Simulation summary

Within DFT-r2SCAN, AsLiMo2O9 (Pmmn) is found to have a formation enthalpy of -1.91 eV/atom.
BiIn2Te4 (P4/nnc) was studied in r2SCAN+rVV10, where its formation enthalpy equals -0.37 eV/atom.
As measured, Co2O4Si (Pnma) has a formation enthalpy of -1408 kJ/mol, or -2.085 eV/atom (298 K). spinel Co2O4Si was studied in r2SCAN+U, where its formation enthalpy equals -2.05 eV/atom.
Within DFT-r2SCAN, PdRuF6 (R-3) is found to have a formation enthalpy of -1.79 eV/atom.